Simulation summary

RbLiZnO2(100) surface (I-4m2, #119), t_film = 5.2 Å
functional: DFT-HSE06
surface energy: 0.82 J/m2

CsNa5Bi2 (P3m1), (11-20) surface, 8.2 Å film
functional: DFT-PBEsol
surface energy: 0.32 J/m2

V7Ge(100) surface (I4/mmm, #139), t_film = 4.2 Å
functional: DFT-PBEsol
surface energy: 2.47 J/m2

Ir2PdGa3(110) surface (P4/mmm, #123), t_film = 6.2 Å
functional: HISS
remark: doubtful: it includes the strain energy of another functional's geometry
surface energy: 1.78 J/m2

Zr2TiIr2In3(010) surface (Amm2, #38), t_film = 6.4 Å
functional: MACE-MPA-0 (machine-learned potential)
surface energy: 1.65 J/m2

Pt5Sn(100) surface (Cmmm, #65), t_film = 10.0 Å
functional: DFT-HSE06
remark: doubtful: it includes the strain energy of another functional's geometry
surface energy: 1.66 J/m2

La2PtAs (Cmcm), (001) surface, 8.7 Å film
functional: DFT-r2SCAN
surface energy: 1.13 J/m2

V5GaAl2(100) surface (I4/mmm, #139), t_film = 3.7 Å
functional: BEEF-vdW
remark: doubtful: it includes the strain energy of another functional's geometry
surface energy: 2.02 J/m2

BaMgAgGe2(100) surface (I-4m2, #119), t_film = 6.8 Å
functional: DFT-PBEsol
surface energy: 0.96 J/m2

La2PdCuGe2(11-20) surface (P-6m2, #187), t_film = 4.3 Å
functional: PET-OMat-S (machine-learned potential)
surface energy: 1.09 J/m2

GaAlS3(010) surface (Pnma, #62), t_film = 3.6 Å
functional: DFT (LDA)
remark: doubtful: it includes the strain energy of another functional's geometry
surface energy: 0.47 J/m2

BaSr2Cu (R-3m), (11-20) surface, 8.7 Å film
functional: DFT-PBEsol
surface energy: 0.50 J/m2

Z-phase TaCrN (P4/nmm), (110) surface, 8.5 Å film
functional: MACE-MPA-0 (machine-learned potential)
surface energy: 1.90 J/m2

Ni2AuIn2(100) surface (P4/mbm, #127), t_film = 13.7 Å
functional: AM05
remark: doubtful: it includes the strain energy of another functional's geometry
surface energy: 1.73 J/m2

Hf5CN4(100) surface (C2/m, #12), t_film = 4.6 Å
functional: DFT-r2SCAN
surface energy: 2.76 J/m2

CoPt2Ni3(010) surface (Cm, #8), t_film = 6.6 Å
functional: DFT-r2SCAN
surface energy: 2.21 J/m2